Calculated properties

- reaction Ru(cymene)(chd)* + O* → Ru(cyclo[C(CH(CH2)(CH3))CHCHC(CH3)CHCH])(chd)* + OH* on Ru(10-15) precovered with 5.9 O per nm², 1.69 nm² cell, chd: 1,3-cyclohexadiene, cymene: p-cymene: RPBE//rev-vdW-DF2 (remark: the layer rearranges into a higher form than its reference, and a lower one may exist; an adsorbed state may be short-lived; it may split as it lands; the search may have missed a lower arrangement of the layer) reaction barrier referenced to the separately adsorbed reactants 1.67 eV
- step in which adsorbed NH2 and adsorbed O react to give adsorbed NH and adsorbed OH on Mo(110): optB88-vdW//rev-vdW-DF2 (remark: the same calculation in rev-vdW-DF2 missed its lab check) reaction barrier referenced to the separately adsorbed reactants 1.07 eV